First-principles data

Hf2NiS4 (space group Fd-3m) was studied in r2SCAN meta-GGA, where its states at the Fermi level per eV per atom of its element (Ni 3d) equals 0.64, its states at the Fermi level per eV per atom of its element (Hf 5d) equals 0.23 and its states at the Fermi level per eV per atom of its element (S 3p) equals 0.062. InCa4Si3 (space group Pmm2) was studied in r2SCAN meta-GGA, where its states at the Fermi level per eV per atom of its element (Ca 3d) equals 0.17, its states at the Fermi level per eV per atom of its element (In 5s) equals 0.008, its states at the Fermi level per eV per atom of its element (In 5p) equals 0.28 and its states at the Fermi level per eV per atom of its element (Si 3p) equals 0.12. Y2CoSi3 (space group Fmmm) was studied in r2SCAN meta-GGA, where its states at the Fermi level per eV per atom of its element (Y 4d) equals 0.40, its states at the Fermi level per eV per atom of its element (Co 3d) equals 0.72 and its states at the Fermi level per eV per atom of its element (Si 3p) equals 0.13. Al2Rh2Sr (space group P4/nmm) was studied in r2SCAN meta-GGA, where its states at the Fermi level per eV per atom of its element (Sr 4d) equals 0.29, its states at the Fermi level per eV per atom of its element (Rh 4d) equals 0.32 and its states at the Fermi level per eV per atom of its element (Al 3p) equals 0.42. Within r2SCAN meta-GGA, V2RhSrO8 (space group P-3m1) is found to have a states at the Fermi level per eV per atom of its element (Sr 4d) of 0.029, a states at the Fermi level per eV per atom of its element (Rh 4d) of 2.05, a states at the Fermi level per eV per atom of its element (V 3d) of 0.090 and a states at the Fermi level per eV per atom of its element (O 2p) of 0.24. AuNiCaSi2 (space group I-4m2) was studied in r2SCAN meta-GGA, where its states at the Fermi level per eV per atom of its element (Ca 3d) equals 0.37, its states at the Fermi level per eV per atom of its element (Ni 3d) equals 0.80, its states at the Fermi level per eV per atom of its element (Au 5d) equals 0.15 and its states at the Fermi level per eV per atom of its element (Si 3p) equals 0.41. GaZn2Au2 (space group Pmmn) was studied in r2SCAN meta-GGA, where its states at the Fermi level per eV per atom of its element (Au 5d) equals 0.073, its states at the Fermi level per eV per atom of its element (Zn 3d) equals 0.007, its states at the Fermi level per eV per atom of its element (Ga 4s) equals 0.094 and its states at the Fermi level per eV per atom of its element (Ga 4p) equals 0.47. CuNiCa2As2 (space group P-6m2) was studied in r2SCAN meta-GGA, where its states at the Fermi level per eV per atom of its element (Ca 3d) equals 0.14, its states at the Fermi level per eV per atom of its element (Ni 3d) equals 1.07, its states at the Fermi level per eV per atom of its element (Cu 3d) equals 0.11, its states at the Fermi level per eV per atom of its element (As 4s) equals 0.009 and its states at the Fermi level per eV per atom of its element (As 4p) equals 0.34. Within r2SCAN meta-GGA, Fe2ScP2 (space group I4/mmm) is found to have a states at the Fermi level per eV per atom of its element (Sc 3d) of 0.48, a states at the Fermi level per eV per atom of its element (Fe 3d) of 0.68 and a states at the Fermi level per eV per atom of its element (P 3p) of 0.10. Within r2SCAN+rVV10, Ba4IrAuBr2 (space group P2/m) is found to have a states at the Fermi level per eV per atom of its element (Ba 5d) of 0.87, a states at the Fermi level per eV per atom of its element (Ir 5d) of 0.11, a states at the Fermi level per eV per atom of its element (Au 5d) of 0.013 and a states at the Fermi level per eV per atom of its element (Br 4p) of 0.090. CaLaZn10 (space group Pmmm) was studied in r2SCAN meta-GGA, where its states at the Fermi level per eV per atom of its element (Ca 3d) equals 0.46, its states at the Fermi level per eV per atom of its element (La 5d) equals 0.97, its states at the Fermi level per eV per atom of its element (La 4f) equals 0.092 and its states at the Fermi level per eV per atom of its element (Zn 3d) equals 0.007. Within r2SCAN meta-GGA, Sn2Nb3Ti2 (space group C2/m) is found to have a states at the Fermi level per eV per atom of its element (Ti 3d) of 1.18, a states at the Fermi level per eV per atom of its element (Nb 4d) of 0.74, a states at the Fermi level per eV per atom of its element (Sn 5s) of 0.020 and a states at the Fermi level per eV per atom of its element (Sn 5p) of 0.16. Cu3Y2Si (space group Fmmm) was studied in r2SCAN meta-GGA, where its states at the Fermi level per eV per atom of its element (Y 4d) equals 1.02, its states at the Fermi level per eV per atom of its element (Cu 3d) equals 0.12 and its states at the Fermi level per eV per atom of its element (Si 3p) equals 0.46. BiPd14Mg (space group P4/mmm) was studied in r2SCAN meta-GGA, where its states at the Fermi level per eV per atom of its element (Pd 4d) equals 1.13, its states at the Fermi level per eV per atom of its element (Bi 6s) equals 0.11 and its states at the Fermi level per eV per atom of its element (Bi 6p) equals 0.33. Within r2SCAN meta-GGA, Pt3Ni3Mo2 (space group Immm) is found to have a states at the Fermi level per eV per atom of its element (Mo 4d) of 0.76, a states at the Fermi level per eV per atom of its element (Ni 3d) of 0.92 and a states at the Fermi level per eV per atom of its element (Pt 5d) of 0.53. RuY2B6 (space group Pbam) was studied in r2SCAN meta-GGA, where its states at the Fermi level per eV per atom of its element (Y 4d) equals 0.20, its states at the Fermi level per eV per atom of its element (Ru 4d) equals 0.14 and its states at the Fermi level per eV per atom of its element (B 2p) equals 0.032.